Computed values

scalar-relativistic Hartree-Fock predicts that a pair of neutral B and K atoms in vacuum (lowest electronic state found, spin-unrestricted) (remark: unlike r2SCAN's) has a number of unpaired electrons (n_α − n_β) at r = 0.25 Å of 2, a number of unpaired electrons (n_α − n_β) at r = 0.3 Å of 2, a number of unpaired electrons (n_α − n_β) at r = 0.35 Å of 2, a number of unpaired electrons (n_α − n_β) at r = 0.4 Å of 2, a number of unpaired electrons (n_α − n_β) at r = 0.45 Å of 2 and a number of unpaired electrons (n_α − n_β) at r = 0.5 Å of 2.

scalar-relativistic r2SCAN gives an isolated pair of neutral Tc and W atoms (lowest electronic state found, spin-unrestricted) (remark: spin-contaminated, so the true ground state's may differ) a number of unpaired electrons (n_α − n_β) at r = 0.4 Å of 1, a number of unpaired electrons (n_α − n_β) at r = 0.9 Å of 1, a number of unpaired electrons (n_α − n_β) at r = 1 Å of 1, a number of unpaired electrons (n_α − n_β) at r = 1.1 Å of 1 and a number of unpaired electrons (n_α − n_β) at r = 2 Å of 1.

scalar-relativistic MP2 gives a pair of neutral Tc and Bi atoms in vacuum (lowest electronic state found, spin-unrestricted) (remark: unlike r2SCAN's) a number of unpaired electrons (n_α − n_β) at r = 0.5 Å of 2, a number of unpaired electrons (n_α − n_β) at r = 1 Å of 0.00, a number of unpaired electrons (n_α − n_β) at r = 1.1 Å of 0.00, a number of unpaired electrons (n_α − n_β) at r = 1.2 Å of 0.00, a number of unpaired electrons (n_α − n_β) at r = 1.8 Å of 0.00 and a number of unpaired electrons (n_α − n_β) at r = 2 Å of 0.00.

scalar-relativistic r2SCAN predicts that a pair of neutral S and Cu atoms in vacuum (lowest electronic state found, spin-unrestricted) has a number of unpaired electrons (n_α − n_β) at r = 0.5 Å of 1, a number of unpaired electrons (n_α − n_β) at r = 0.6 Å of 1, a number of unpaired electrons (n_α − n_β) at r = 0.7 Å of 1, a number of unpaired electrons (n_α − n_β) at r = 0.8 Å of 1, a number of unpaired electrons (n_α − n_β) at r = 0.9 Å of 1 and a number of unpaired electrons (n_α − n_β) at r = 1 Å of 1.

scalar-relativistic ωB97M-V predicts that a pair of neutral H and Zr atoms in vacuum (lowest electronic state found, spin-unrestricted) (remark: unlike r2SCAN's) has a number of unpaired electrons (n_α − n_β) at r = 0.35 Å of 3, a number of unpaired electrons (n_α − n_β) at r = 0.4 Å of 3, a number of unpaired electrons (n_α − n_β) at r = 0.6 Å of 1, a number of unpaired electrons (n_α − n_β) at r = 0.7 Å of 1, a number of unpaired electrons (n_α − n_β) at r = 1.2 Å of 1 and a number of unpaired electrons (n_α − n_β) at r = 1.3 Å of 1.

scalar-relativistic PBE0 predicts that a pair of neutral Rb and In atoms in vacuum (lowest electronic state found, spin-unrestricted) (remark: unlike r2SCAN's) has a number of unpaired electrons (n_α − n_β) at r = 0.5 Å of 2.

scalar-relativistic MP2 gives a pair of neutral Fe and Tc atoms in vacuum (lowest electronic state found, spin-unrestricted) (remark: less sure, as one determinant describes the pair poorly; unlike r2SCAN's) a number of unpaired electrons (n_α − n_β) at r = 1.5 Å of 3 and a number of unpaired electrons (n_α − n_β) at r = 1.8 Å of 1.

scalar-relativistic LDA gives a pair of neutral Ag and Pb atoms in vacuum (lowest electronic state found, spin-unrestricted) (remark: unlike r2SCAN's) a number of unpaired electrons (n_α − n_β) at r = 1.6 Å of 1.